| Compound | Case | Method | Remark | Result |
|---|---|---|---|---|
| a Ga vacancy near the interface of Al2SiO5 on GaN(0001) | 3.5 Å into the GaN from interface 1, the Ga face, (0001), of GaN against Al2SiO5, at a site bonded to 4 N | TASK | one site in one model; the defect moves or rebonds away from this site; includes a wider rearrangement of the stack; not converged with the cell's size; the same calculation in HSE06 missed its lab check | Et − Ev (+3/+2), GaN 0.85 eV; Et − Ev (+2/-2), GaN 1.39 eV |
| SiO₂(101) (α-cristobalite, 4.9 single silanols/nm²) | band of the Si-O stretch of OH bonded to Al and Si (one mode per cell) at the reacting site after the step O-SiMe3* + AlMe2(OiPr) → O-AlMe(OiPr)* + SiMe4 (earlier: SiMe3(NMe2) binds at O-H and loses NMe2 as HNMe2), slab model with a cell area of 1.6 nm² | GGA-PBEsol | not checked against measurements; the product may have lower forms; less sure, as it couples to atoms that were held | surface-normal component of the infrared intensity per cell 38 km/mol |